With PBE0, we obtain for Ga2AlAs3 [P3m1] a calculated largest gap near E_F of 2.395 eV and a calculated energy separation between the highest filled and lowest empty states of 2.395 eV.

Calculations on a (11-20)-oriented surface of ZrTiVN3 [P3m1] (4.6-Å-thick slab) with PBEsol yield a surface energy of 2.72 J/m2.

Calculations on an atomically thin sheet of ordered AlSe0.5S0.5 [P63mc] (2L) with PBE+D3 yield an average electron effective mass of 0.51 m₀.

With LDA, we obtain for an atomically thin sheet of BiInSe3 [R3m] (2L) (remark: doubtful) a CBM depth below vacuum of 4.82 eV.